formula; case; theory; remark; result
elementary step cyclo[C(CH(CH3)2)CH2CH2C(CH3)CHCH]* -> cyclo[C(CH(CH3)2)CHCH2C(CH3)CHCH]* + H* on the Ru(10-11) surface; -; r2SCAN+rVV10//rev-vdW-DF2; not checked against measurements; reaction energy (each species adsorbed separately) -0.75 eV
bond scission of adsorbed CH3N(CH2)CH3 that gives CH3N(CH2)CH2* and H* on platinum (111); -; r2SCAN+rVV10//rev-vdW-DF2; not checked against measurements; reaction energy (each species adsorbed separately) -0.28 eV
elementary step SiF2N(CH3)2* → N(CH3)2* + SiF2* on Si-terminated PtSi(011) (b < a < c setting); -; optB88-vdW//rev-vdW-DF2; not checked against measurements; reaction energy (each species adsorbed separately) 0.22 eV
the reaction cyclo[C(CH2CH3)CH2CH2CHCH]* → EtCpH* + H* on Ir(111); EtCpH: 1-ethylcyclopentadiene; optB88-vdW//rev-vdW-DF2; not checked against measurements; reaction energy (each species adsorbed separately) -0.50 eV
pristine amorphous Al2O3; reaction HfCl4 → HfCl3* + Cl*, A = 1.11 nm² per cell; optB88-vdW//r2SCAN+rVV10; "not checked against measurements; one patch of a glass that a learned potential made"; reaction energy (from the separated reactants to the adsorbed products) -3.05 eV
amorphous SiO2 with 4.1 OH per nm²; "reaction [C2H3O2]* + HfCp2Me2 → Me* + [C2H3O2]Hf(C5H5)2Me (HfCp2Me2 = bis(cyclopentadienyl)dimethylhafnium) at a full inhibitor layer of acetic acid (bound by AcOH + OH* → C2H3O2* + H2O; 3.4 per nm²), less one molecule per cell,, 1.45 nm² cell"; ωB97M-V//r2SCAN+rVV10; "not checked against measurements; one patch of a glass that a learned potential made; the slab has a lower form"; "reaction energy (from the separated reactants to the adsorbed products) -1.91 eV; reaction energy (from the separated reactants to the separated products) -0.80 eV"
a-Si3N4 with an areal density of 4.3 per nm² for NH2 and 4.3 per nm² for NH; "reaction N-H* + HfCl4 → N-HfCl3* + HCl at a full inhibitor layer of 1,2-ethanedithiol (bound by ethanedithiol + NH2* → C2H5S2* + NH3; 3.4 per nm²), A = 1.16 nm² per cell"; r2SCAN+rVV10; "not checked against measurements; its edge-sharing tetrahedra may be unusually reactive; one patch of a glass that a learned potential made; the reference layer relaxed to a lower form; the slab has a lower form"; reaction energy (from the separated reactants to the separated products) 0.33 eV
bimolecular surface reaction of Al(CH3)3 and MoO2Br2 adsorbates to Al(CH3)3Br and MoO2Br adsorbates on the (111) face of molybdenum; -; r2SCAN+rVV10//rev-vdW-DF2; this method puts whole depositions too far uphill; reaction energy (each species adsorbed separately) 1.66 eV
elementary step cyclo[CH(O)CH2CH2CHCHCH]* + O* -> cyclo[CCHCH(O)CH2CH2CH]* + OH* on the W(110) surface; -; rev-vdW-DF2; not checked against measurements; reaction energy (each species adsorbed separately) 0.70 eV
bimolecular surface reaction of Al(CH3)3 and RhCl(CO)2 adsorbates to Al(CH3)3Cl and Rh(CO)2 adsorbates on the (211) face of rhodium; -; RPBE//rev-vdW-DF2; "this method puts whole depositions too far uphill; a pose with a barely broken bond is lower"; reaction energy (each species adsorbed separately) 0.17 eV
the reaction CCO* → C2* + O* on Co(0001); -; r2SCAN+rVV10//rev-vdW-DF2; not checked against measurements; reaction energy (each species adsorbed separately) -0.10 eV
the reaction Sc(C2H5)I2* → ScI2* + C2H5* on Al/Sc-terminated Al3Sc(111); -; rev-vdW-DF2; this method puts whole depositions too far uphill; reaction energy (each species adsorbed separately) 0.18 eV
COOH(ads) → CO2(ads) + H(ads) on CoSi(100) with mixed Co/Si termination; -; rev-vdW-DF2; not checked against measurements; reaction energy (each species adsorbed separately) 0.22 eV
the reaction MoCl* → Mo* + Cl* on Si-terminated tetragonal MoSi2(112); -; optB88-vdW//rev-vdW-DF2; this method puts whole depositions too far uphill; reaction energy (each species adsorbed separately) 0.62 eV
CoCl* + H* → Co* + HCl* on the silicon-terminated (111) surface of CoSi2; -; r2SCAN+rVV10//rev-vdW-DF2; this method puts whole depositions too far uphill; reaction energy (each species adsorbed separately) 1.05 eV
Si(100)-(2×1) passivated with one F per dimer atom (two per dimer); "etch step (*Si)2SiF2 + F2(g) → (*Si)SiF3 + *SiF (F2 breaking the Si-Si back bond; once the site has reacted with 1 F2), surface area of 1.18 nm² per cell"; ωB97M-V//r2SCAN+rVV10; not checked against measurements; "reaction energy (from the separated reactants to the product) -7.68 eV; reaction energy (from the separated reactants to the product, at the best site found) -8.00 eV"